Computed values

Q: What does DFT-r2SCAN give for Ta2Ru3Pd3 [Pmmm]?
A: The reflectance (450 nm) is 62 %, the reflectance (550 nm) is 62 %, the reflectance (633 nm) is 62 % and the reflectance (650 nm) is 62 %.

Q: What does DFT-r2SCAN give for Ta3PtN [P21/m]?
A: The interband ε2 (3 eV) is 19 and the interband ε2 (5 eV) is 11.

Task: estimate the r2SCAN+rVV10 result for BiAlSe2 [C2/c].
Answer: quadrupole coupling size (Al) 1.63 MHz, highest NQR line (Al) 0.450 MHz, field gradient Vzz (Se) 9.46 ×10²¹ V/m² and field gradient's asymmetry (Se) 0.06

Task: estimate the DFT-r2SCAN result for Ta3RuAl2C [Fd-3m].
Answer: electrons per atom (filled shells, C 2p) 3.3 and band centre from the Fermi level (filled shells, C 2p) -4.68 eV

Task: estimate the DFT-r2SCAN result for Y3Ni7As4 [C2/m].
Answer: volume 15.1 Å³ per atom

Task: estimate the DFT-HSE06 result for KZr(HPO4)(PO4) [P2/c].
Answer: computed least direct gap 6.19 eV and computed band gap with spin-orbit coupling 6.18 eV

Q: What does DFT-r2SCAN give for CaYAu2 [Amm2]?
A: The interband ε2 (3 eV) is 4.7 and the interband ε2 (5 eV) is 6.0.

Q: What does r2SCAN+rVV10 give for C12H10CrO3S [P21]?
A: The distance to the next valence band is 0.00 eV.

Task: estimate the r2SCAN+rVV10 result for La3YBi2 [P-4m2].
Answer: volume 33.6 Å³ per atom

Task: estimate the DFT-r2SCAN result for Sc5TiC4 [C2/m].
Answer: resistivity times mean free path along worst axis 101 ×10⁻¹⁶ Ω m² and spin polarisation of current 13 %

Task: estimate the DFT-r2SCAN result for SrNiCu2 [R-3m].
Answer: mean Bader basin volume (Sr) 20.8 Å³, mean Bader basin volume (Ni) 19.3 Å³ and mean Bader basin volume (Cu) 18.1 Å³

Task: estimate the r2SCAN+rVV10 result for RbKHgBr4 [P21/m].
Answer: mean Bader basin volume (Rb) 29.3 Å³, mean Bader basin volume (K) 22.2 Å³, mean Bader basin volume (Hg) 25.3 Å³ and mean Bader basin volume (Br) 42.4 Å³